Ni₃Ga₂TiO₈ [R-3m] | r²SCAN | formation energy: -2.0 eV/atom
Ba2SiTe2S2 [P-1] | r²SCAN+rVV10 | magnetic moment: 0.0 μB/atom
Ca₃V₂O₈ [C2/c] | r²SCAN | volume: 13 Å³/atom
Ta₄BTe₈ [Pbam], (210) slab | r²SCAN+rVV10 | surface energy: 0.4 J/m2
Sc(NH3)Cl3 [P-1] | r²SCAN | theoretical band gap: 4.3 eV
Ag₂S [P2₁/c] | LDA | shear modulus: 11 GPa | Young's modulus: 30 GPa
RbCuO₂ [Cmcm] | HSE06 | theoretical band gap: 3.0 eV
Hf15ZrO32 [P1] | r²SCAN | shear modulus: 103 GPa | Young's modulus: 264 GPa
NaGe₂N₃ [Cmc2₁] | HSE06 | bulk modulus in HSE06: 156 GPa | shear modulus in HSE06: 89 GPa | Young's modulus in HSE06: 224 GPa
Ag₂Zn₂Al [C2/c], (010) slab | r²SCAN | surface energy: 0.9 J/m2
ErAgTe₂ [P-42₁m], (001) slab | r²SCAN+rVV10 (remark: 4f levels left out) | ionization potential: 5.4 eV
ordered Zr₀.₇₅Ti₀.₂₅As [P3m1], (10-10) slab | r²SCAN | adsorption energy of F by r2SCAN: -2.51 eV
Sr₄BiV₆WO₂₂ [P1] | r²SCAN | bulk modulus: 78 GPa
Y₃Co₈Sn₄ [P6₃mc] | r²SCAN | shear modulus: 48 GPa | Young's modulus: 127 GPa
Cd₈Al₈Sb₇AsTe₈ [P1], (110) slab | r²SCAN | surface energy: 0.5 J/m2
ThCoBC [P4/nmm], (001) slab, spin polarization neglected | r²SCAN | work function: 3.1 eV
Ca₂AgSbO₆ [P2₁/m] | HSE06 | theoretical band gap: 1.8 eV
MoRu3 [P-6m2] | revTPSS | formation energy: 0.1 eV/atom
ilmenite-type CdGeO₃ | r²SCAN+U | formation energy: -1.7 eV/atom
NiGaAlO₄ [Imma] | r²SCAN | largest atomic moment: 1.63 μB | magnetisation: 0.00 T | lead of parallel spins over the best other order: -11 meV per magnetic atom
Ca2BiCrO6 [Cmc21] | HSE06 | theoretical least direct gap: 2.47 eV
Pb8HfZr4Ti3O24 [I4mm], (100) surface | r²SCAN (remark: perhaps lowered by a distortion) | surface energy: 0.9 J/m2
NaAlP₂S₆ [Fdd2], (110) slab | r²SCAN | surface energy: 0.2 J/m2
orthorhombic YF₃ [Pnma], N interstitial defect (Nᵢ) | the study of a defect (r²SCAN, against HSE06's band edges) | defect's formation energy in mid-gap, under the growth that favours it: 7.46 eV | interstitial's formation energy in mid-gap, from its element: 6.43 eV